Formula & Space group & System & Theory & Average electron effective mass [m_0] \\
\hline
Ga1 S1 & P$\bar{6}$m2 & sheet, 1 monolayer & PBE+D3(BJ) & 0.53 \\